Within DFT (PBEsol), the (100) surface of CaIrNiP2 (space group I-4m2) (9.9 Å film) is found to have a density of states N(E) averaged over approximately E_F ± 0.2 eV of 0.512 states/eV per atom. Within HSE06 hybrid DFT, a (010) film of Ag2AlF5 (about 14 Å thick (on the ordered crystal's own axes), with Cl for the outermost F) is found to have a calculated band gap E_g of 2.74 eV.